DFT results

DFT-r2SCAN predicts that Zr2LuN3 (P-3m1, trigonal) has a density of 8.93 g/cm³, an energy above competing phases of 3 meV/atom, a cohesive energy of 7.01 eV/atom and a states at Fermi level of 0.25 per eV per atom.

optB86b-vdW gives K2Mg(CO3)2 (R-3m) a density of 2.80 g/cm³ and an energy above competing phases of -11 meV/atom. In experiments on it, the density is 2.671 g/cm³ (single crystal).

DFT-r2SCAN gives Sc4ZrN4 (R-3m) a density of 4.62 g/cm³, an energy above competing phases of 47 meV/atom, a cohesive energy of 6.45 eV/atom and a states at Fermi level of 0.38 per eV per atom.

r2SCAN+rVV10 gives TiV6Mo5 (Cmmm) a density of 8.06 g/cm³, an energy above competing phases of 24 meV/atom, a cohesive energy of 5.47 eV/atom and a states at Fermi level of 0.90 per eV per atom.

r2SCAN+rVV10 predicts that Y5Bi4Se (I4/m) has a density of 7.61 g/cm³, an energy above competing phases of 9 meV/atom, a cohesive energy of 4.77 eV/atom and a states at Fermi level of 0.23 per eV per atom.

r2SCAN+rVV10 predicts that Ag2CdGeTe4 (I-4) has a density of 5.97 g/cm³, an energy above competing phases of 6 meV/atom and a cohesive energy of 2.89 eV/atom.

DFT-r2SCAN gives Zr3Y2Si4 (P4_12_12, tetragonal) a density of 5.15 g/cm³, an energy above competing phases of -27 meV/atom, a cohesive energy of 5.83 eV/atom and a states at Fermi level of 0.64 per eV per atom.

r2SCAN+U gives wolframite-type nickel molybdate (P2/c, monoclinic) a density of 5.70 g/cm³ and an energy above competing phases of -65 meV/atom.

r2SCAN+U predicts that FeCu3Na4O8 (C2/m, monoclinic) has a density of 4.44 g/cm³, an energy above competing phases of 28 meV/atom and a states at Fermi level of 0.21 per eV per atom.

DFT-r2SCAN gives U2PrO6 (P-3m1, trigonal) a density of 9.58 g/cm³, an energy above competing phases of 6 meV/atom and a states at Fermi level of 0.38 per eV per atom.

DFT-r2SCAN gives Tl2Ag2SnTe4 (P2/c) a density of 7.21 g/cm³, an energy above competing phases of 134 meV/atom and a cohesive energy of 2.60 eV/atom.

r2SCAN+rVV10 gives GaPrBa2Se5 (Cmc2_1, orthorhombic) a density of 5.41 g/cm³ and an energy above competing phases of 17 meV/atom.

DFT-r2SCAN gives ZnAg2Ba6 (Fmmm, orthorhombic) a density of 4.66 g/cm³, an energy above competing phases of 5 meV/atom, a cohesive energy of 2.32 eV/atom and a states at Fermi level of 1.00 per eV per atom.

DFT-r2SCAN predicts that Ta2Cu (I4/mmm) has a density of 14.70 g/cm³, an energy above competing phases of 177 meV/atom, a cohesive energy of 6.43 eV/atom and a states at Fermi level of 0.69 per eV per atom.

DFT-r2SCAN predicts that ZrHf3N (Pm, monoclinic) has a density of 11.36 g/cm³, an energy above competing phases of 15 meV/atom, a cohesive energy of 6.74 eV/atom and a states at Fermi level of 0.41 per eV per atom.

DFT-r2SCAN gives α-aluminum fluoride a density of 3.24 g/cm³, an energy above competing phases of -3833 meV/atom and a cohesive energy of 5.43 eV/atom. Experiment gives it a density of 3.2 g/cm³ and a cohesive energy of 2067.5 kJ/mol (298 K, enthalpy of atomisation at 298.15 K).

DFT-r2SCAN gives La4CO3 (Cmmm, orthorhombic) a density of 7.07 g/cm³, an energy above competing phases of 7 meV/atom, a cohesive energy of 6.38 eV/atom and a states at Fermi level of 0.32 per eV per atom.

DFT-r2SCAN gives Sc2SiAs (Cmcm, orthorhombic) a density of 4.12 g/cm³, an energy above competing phases of 31 meV/atom, a cohesive energy of 5.10 eV/atom and a states at Fermi level of 0.30 per eV per atom.

DFT-r2SCAN predicts that Zn4Zr5Hf (P4/mmm, tetragonal) has a density of 7.70 g/cm³, an energy above competing phases of 19 meV/atom, a cohesive energy of 4.31 eV/atom and a states at Fermi level of 0.56 per eV per atom.

DFT-r2SCAN predicts that grattarolaite (Fe3O7P) has a density of 4.07 g/cm³, an energy above competing phases of 5 meV/atom and a cohesive energy of 5.30 eV/atom. Experimentally, it has a density of 4.06 g/cm³ (single crystal, 298 K, X-ray diffraction).

DFT-r2SCAN predicts that tetragonal hafnium oxide has a density of 10.50 g/cm³ and a cohesive energy of 7.77 eV/atom. Experimentally, HfO2 (phase not stated) has a cohesive energy of 7.815 eV per atom (heats of formation). Experimentally, HfO2 (tetragonal, P42/nmc) has a density of 10.01 g/cm³ (high-temperature phase).

r2SCAN+rVV10 gives HgCs2GeTe4 (I-42m, tetragonal) a density of 5.76 g/cm³, an energy above competing phases of 1 meV/atom and a cohesive energy of 2.71 eV/atom.

DFT-r2SCAN gives NiLaBN (P4/nmm, tetragonal) a density of 7.12 g/cm³, an energy above competing phases of 4 meV/atom, a cohesive energy of 5.93 eV/atom and a states at Fermi level of 0.44 per eV per atom.

r2SCAN+rVV10 predicts that Cd2GeSiAs4 (I-4, tetragonal) has a density of 5.34 g/cm³, an energy above competing phases of 0 meV/atom and a cohesive energy of 3.13 eV/atom.